Within r2SCAN+rVV10, rock-salt-structured MgO with Mg-site Be substitution (2 in 16 f.u.) ((001) layer, ε_biaxial = +1%, one quasi-random configuration, SG P1, pseudocubic setting with a ≤ b) (remark: not checked against measurements; includes local shifts around the defects) is found to have an average polar displacement of Mg along a of 0.029 Å, a mean Mg polar displacement ⟨u_b⟩ of 0.015 Å, an average polar shift of Mg in the c direction of 0.024 Å and a P_ion (formal charges) of 20.0 μC cm⁻².
Within B2GP-PLYP-D3(BJ)//ωB97X-D3(BJ), the gas-phase ion-pair formation e⁻ + Ge(O)Me2 → Ge(O)Me⁻ + CH3⁺ + e⁻ (remark: not checked against measurements) is found to have a 0 K thermochemical threshold energy of 10.56 eV.
The reaction Mo(MeCp)(CO)2(NO) → Mo(MeCp)(CO)(NO)* + CO (Mo(MeCp)(CO)2(NO) = dicarbonyl(methylcyclopentadienyl)(nitrosyl)molybdenum) on non-crystalline Si3N4 with 4.3 surface NH2 and 4.3 surface NH per square nanometer (1.16 nm² of surface per supercell) was studied in HSE06-D3(BJ)//r2SCAN+rVV10 (remark: not checked against measurements; its edge-sharing tetrahedra may be unusually reactive; one patch of a glass that a learned potential made; the slab has a lower form), where its reaction energy to the adsorbed products, relative to the separated reactants equals -0.21 eV, its reaction energy from the separated reactants to the separated products equals -0.01 eV and its desorption energy of the gaseous by-product equals 0.20 eV.
Within RPBE, Rh3 cluster on Ru(0001) (adsorption only, no surface reaction) (remark: the same calculation in r2SCAN+rVV10 missed its lab check) is found to have an energy of the heaped or upright form less the flat-lying form of 1.96 eV.
Within r2SCAN+rVV10 on rescaled r2SCAN geometries, F trapped at a vacancy of Al in tetragonal CuAl2 in I4/mcm, tetragonal (F coordination: 2 Al, vacancy E_f included, F ref.: HF with H2 evolved, Al ref.: pure element) (remark: not checked against measurements) is found to have a solution energy E_sol excluding zero-point energy of 0.33 eV and a solution energy including r2SCAN zero-point energy of 0.27 eV.
the reaction C2H4* → CH2CH* + H* on Al/Sc-terminated Al3Sc(111) precovered with 13.8 N per nm² (1.16 nm² cell) was studied in harmonic transition-state theory on optB88-vdW//rev-vdW-DF2 (remark: the same calculation in rev-vdW-DF2 missed its lab check on clean surfaces' barriers; the surface itself rearranges; the layer rearranges into a lower form than its reference; the layer has a lower arrangement that the search missed; the barrier may be too high, as the path starts above the reactants' lowest state; counts from the reactant's rearranged layer; the top may be too high, as its layer is in a higher form than the reactant's; the layer is metastable), where its log10(k_1/s⁻¹), forward step, T = 200 °C equals -7.6, its log10(k_1/s⁻¹), forward step, T = 300 °C equals -4.0 and its log10(k_1/s⁻¹), forward step, T = 400 °C equals -1.5.
An O atom (bonded to 1 In and 3 Zn at 1.96 to 2.15 Å) in a-InGaZnO (In:Ga:Zn = 5:1:6) (pristine structure from quench run 1) was studied in LAK on r2SCAN geometries (remark: such values missed their lab check; a learned potential made the glass), where its oxygen-17 quadrupolar coupling C_Q equals 3.11 MHz.
Within r2SCAN+rVV10, a C atom (in C2H6NSi; bonded to 3 H and N; one of 2 alike) of reacted SiH3(NMe2) (split into C2H6NSi (on Rh) and 3 × H (on Rh)) on uncovered (111) face of rhodium (areal coverage of 1.01 per square nanometer) (remark: other products may be lower) is found to have a smallest bond length d(C–H) of 1.09 Å, a distance from C to its farthest bonded H neighbor of 1.10 Å, a C–N bond length of 1.45 Å and a vertical position with respect to the top non-H surface atom prior to adsorption of 4.2 Å.